Formula; Symmetry; Case; Theory; Result
GaAl5N6; No. 156; uniaxially strained by -3% along [0001], zero transverse strain; r²SCAN; "mean distance to the nearest neighbour 1.863 Å; shortest distance from N to its first shell of neighbours 1.848 Å; longest distance from N to its first shell of neighbours 1.926 Å"
SrAg2SnSi; No. 107; in the unit cell of SrMg2SnSi; PBEsol; "mean distance to the nearest neighbour 2.846 Å; mean distance from the Ag site to its 8 nearest neighbours 3.008 Å"
MgCN2; P63/mmc; +6.75% shear strain between [1-100] and [0001]; r²SCAN; "mean distance to the nearest neighbour 1.467 Å; shortest distance from C to its first shell of neighbours 1.224 Å; longest distance from C to its first shell of neighbours 1.224 Å"
α-GeTe; R3m; +1% uniaxial strain along [1-100], other dimensions held; HSE06; "mean distance to the nearest neighbour 2.817 Å; shortest distance from Te to its first shell of neighbours 2.817 Å; longest distance from Te to its first shell of neighbours 3.288 Å"
W; Pm-3n; +1.5% biaxial strain in the (001) plane, other dimensions held; r²SCAN; "mean distance to the nearest neighbour 2.622 Å; shortest distance from W to its first shell of neighbours 2.527 Å; longest distance from W to its first shell of neighbours 3.133 Å"
C15 ZrCo2; Fd-3m; +1.6% uniaxial strain along [001], other dimensions held; r²SCAN; "mean distance to the nearest neighbour 2.559 Å; shortest distance from Co to its first shell of neighbours 2.418 Å; longest distance from Co to its first shell of neighbours 2.438 Å"
Zn7Se4S2Te; Cm; +3.6% shear strain between [001] and [010]; HSE06; "mean distance to the nearest neighbour 2.411 Å; shortest distance from Zn to its first shell of neighbours 2.346 Å; longest distance from Zn to its first shell of neighbours 2.636 Å"
SrPbTi2SnO8; No. 8; in the unit cell of SrCaTi2SnO8; HSE06; "mean distance to the nearest neighbour 2.005 Å; mean distance from the Pb site to its 6 nearest neighbours 2.495 Å"
ordered Ga0.5Al0.5Se0.5S0.5; No. 156; under biaxial strain of -3% in the (0001) plane, other dimensions fixed; r2SCAN+D3(BJ); "mean distance to the nearest neighbour 2.351 Å; shortest distance from Se to its first shell of neighbours 2.407 Å; longest distance from Se to its first shell of neighbours 2.407 Å"
CoCu2In2; No. 156; in the unit cell of CoAu2In2; PBEsol; "mean distance to the nearest neighbour 2.598 Å; mean distance from the Cu site to its first shell of neighbours 2.796 Å"
SrHfCu4Al2; P-6m2; on the lattice of CaHfCu4Al2; r²SCAN; "mean distance to the nearest neighbour 2.556 Å; mean distance from the Sr site to its 8 nearest neighbours 2.977 Å"
LaCu2GaGe; No. 107; in the unit cell of LaRh2GaGe; r²SCAN; "mean distance to the nearest neighbour 2.638 Å; mean distance from the Cu site to its 4 nearest neighbours 2.481 Å"
ZrIrCuZn; I-4m2; on the lattice of ZrIrPtZn; r²SCAN; "mean distance to the nearest neighbour 2.778 Å; mean distance from the Cu site to its 12 nearest neighbours 2.829 Å"
ZrNi4Ag; No. 216; under biaxial strain of +2.4% in the (001) plane, other dimensions fixed; r²SCAN; "mean distance to the nearest neighbour 2.549 Å; shortest distance from Ni to its first shell of neighbours 2.413 Å; longest distance from Ni to its first shell of neighbours 2.466 Å"
Hf2ZnGa; No. 123; -; r²SCAN; "mean distance to the nearest neighbour 2.897 Å; lattice constant a 3.009 Å; lattice constant c 7.883 Å; mean distance from the Ga site to its 12 nearest neighbours 2.940 Å"
Mg2PbGeN4; No. 31; in the unit cell of Mg2SnGeN4; r²SCAN; "mean distance to the nearest neighbour 1.932 Å; mean distance from the Pb site to its 4 nearest neighbours 2.167 Å"